Calculated properties

Compound  Space group  Theory  Volume [Å³/atom]
Cs2Pt2In  Ibam  r2SCAN+rVV10  35.0